DFT results

At the PBEsol+SOC level, trigonal AlGeP (P3m1) shows an electron effective mass of 0.34 electron masses. At the r2SCAN level, orthorhombic AsCs2Mg2P5Zn6 (Fmm2) shows an electron effective mass of 0.25 electron masses. At the LDA level, tetragonal antiperovskite ClHLi2O shows an electron effective mass of 0.49 electron masses. At the TASK level, orthorhombic Ge2O8SiSn (Imm2) shows an electron effective mass of 0.31 electron masses. According to rev-vdW-DF2, a sheet of HgSe (Pnma) (3 layers) has an electron effective mass of 0.14 electron masses. At the PBEsol level, tetragonal CaCl2Cs2I2 (I4/mmm) shows an electron effective mass of 0.46 electron masses. According to rVV10, a 2D slab of monoclinic BiBrS (P21/m) (2 ML) has an electron effective mass of 0.24 electron masses. At the HISS level, a 2D slab of rhombohedral GaInSTe (R3m) (2 ML) shows an electron effective mass of 0.20 electron masses. At the rev-vdW-DF2 level, triclinic Bi4S2Sb2Se4Te3 (P-1) shows an electron effective mass of 0.13 electron masses. According to HISS, a 2D slab of orthorhombic AgC4N3 (Ima2) (2 ML) has an electron effective mass of 1.32 electron masses. According to rVV10, tetragonal AtNTh (P4/nmm) has an electron effective mass of 0.80 electron masses. According to r²SCAN+D3(BJ), ZrS2 (R-3m) has an electron effective mass of 0.50 electron masses. According to r2SCAN, trigonal AlBInP3 (P3m1) has an electron effective mass of 0.22 electron masses. At the rSCAN level, BeSiAs2 (Pmn21) shows an electron effective mass of 0.33 electron masses. At the HLE17 level, Mg2Cd2AsSe2I (P1) shows an electron effective mass of 0.20 electron masses. According to mBEEF, a 2D slab of rhombohedral C2CaF6O6S2 (R-3) (thickness 1 layer) has an electron effective mass of 0.71 electron masses.